- lutetium iron boride LuFe4B (P6/mmm), B-site P, substituted fraction x = 1/6: PET-OMat-S (machine-learned potential) substitution energy -0.6 eV
- YScAl2N4 (R3m), Zr substituting for Y, 1 in 4: optPBE-vdW (remark: doubtful: it includes the strain energy of another functional's geometry) substitution energy -0.6 eV
- HgZnTe2 (Pmn21), Se substituting for Te (next to 3 Hg and 1 Zn), 1 in 16: DFT (PBEsol) substitution energy -0.2 eV
- KGeTaS5 (P-1), Mo substituting for Ta, 1 in 6: SevenNet-0 (machine-learned potential) substitution energy 1.5 eV
- Zr3Mo3N4 (R32), W substituting for Zr, 1 in 12: HSE06 hybrid DFT substitution energy 2.5 eV
- Hf-Zn-Ga compound HfZn3Ga3 (R-3m), Ga-site Pb, substituted fraction x = 1/12: HSE06 hybrid DFT substitution energy 0.9 eV
- beta-TaNO (P21/c), Ta-site Y, substituted fraction x = 1/8: optB86b-vdW (remark: doubtful: it includes the strain energy of another functional's geometry) substitution energy 1.9 eV
- A15 niobium-germanium, Ge-site Ta, substituted fraction x = 1/8: r2SCAN meta-GGA substitution energy 0.6 eV
- magnesium manganese oxide Mg2MnO3 (C2/m), Mg-site Ca, substituted fraction x = 1/8: r2SCAN meta-GGA substitution energy 0.3 eV
- calcium rhodium germanide CaRhGe3 (I4mm), Ca-site Zr, substituted fraction x = 1/5: rMS-RPBEl (remark: doubtful: it includes the strain energy of another functional's geometry) substitution energy 0.7 eV
- chalcopyrite zinc tin phosphide (I-42d), Zn-site Ti, substituted fraction x = 1/8: r2SCAN meta-GGA substitution energy 0.3 eV
- Mg-Ti-Rh compound Mg3TiRh4 (P4/mmm), Rh-site Pt, substituted fraction x = 1/16: PET-OMat-S (machine-learned potential) substitution energy -0.7 eV
- Te2SeO7, Te-site Bi in a sheet, substituted fraction x = 1/8: r2SCAN meta-GGA substitution energy 0.5 eV
- barium silver aluminum hydride BaAgAlH6 (F-43m), Al-site Cd, substituted fraction x = 1/4: TPSS (remark: doubtful: it includes the strain energy of another functional's geometry) substitution energy 1.9 eV
- hafnium gallium nitride Hf2GaN (R-3m), Hf-site Zr, substituted fraction x = 1/14: PET-OMAD-S (machine-learned potential) substitution energy -0.2 eV
- Sc-Ag-Cu-Zn compound Sc4AgCu2Zn (R-3m), Cu-site Pt, substituted fraction x = 1/8: r2SCAN+SOC substitution energy -2.3 eV
- YPd6Cu6 (C2/m), Cd substituting for Pd (site 3 of 3), 1 in 12: HSE06 hybrid DFT substitution energy 0.1 eV
- indium(III) telluride (Cm), Te-site As (3-fold site), substituted fraction x = 1/21: SevenNet-l3i5+D3(BJ) (machine-learned potential) substitution energy 0.6 eV
- MnGa (R-3m), Mo substituting for Mn (site 1 of 3), 1 in 13: PET-OMat-S (machine-learned potential) substitution energy 0.6 eV
- Y3Sc2In3N8 (Cm), Mg substituting for Sc (site 2 of 2), 1 in 4: r2SCAN+D3(BJ)-ATM substitution energy 3.9 eV
- V-Ni compound V7Ni6 (R-3m), vanadium-site Fe (6-fold site), substituted fraction x = 1/28: r2SCAN meta-GGA substitution energy 0.8 eV
- Ca3AsP2 (P-62m), As-site Ga, substituted fraction x = 1/6: DFT (PBEsol) substitution energy 1.9 eV
- Sc2SbTe (R-3m), Sc-site Zr, substituted fraction x = 1/14: mBEEF (remark: doubtful: it includes the strain energy of another functional's geometry) substitution energy 1.1 eV
- C15 LaPt2, Pt-site Au, substituted fraction x = 1/16: r2SCAN meta-GGA substitution energy 0.9 eV
- Rh-Cu-Al compound Rh2CuAl8 (C2/m), Al-site Si (13-fold site), substituted fraction x = 1/24: OFR2 (remark: doubtful: it includes the strain energy of another functional's geometry) substitution energy 0.3 eV
- Pd7AlGe2 (I4/mmm), Cu substituting for Ge, 1 in 6: r2SCAN meta-GGA substitution energy 1.5 eV
- In2Bi2Se5 (P-3m1), Ga substituting for In, 1 in 14: HSE06+D3(BJ) (remark: doubtful: it includes the strain energy of another functional's geometry) substitution energy -0.1 eV
- Ag2CdSiS4 (Pmn21), Sb substituting for Cd, 1 in 4: DFT (PBEsol) substitution energy 2.1 eV
- rock-salt indium phosphide (Fm-3m), In-site Au, substituted fraction x = 1/27: r2SCAN+SOC substitution energy 0.8 eV
- ScHfRhZn (P4mm), Al substituting for Zn, 1 in 8: DFT (PBEsol) substitution energy -0.3 eV
- cadmium stannate (Pbam), Cd-site Zr, substituted fraction x = 1/8: r2SCAN meta-GGA (remark: doubtful) substitution energy -3.6 eV
- Ca-La-Sn compound Ca3La3Sn4 (Amm2), La-site Y (site 1 of 2), substituted fraction x = 1/9: PET-OMAD-S (machine-learned potential) substitution energy 0.1 eV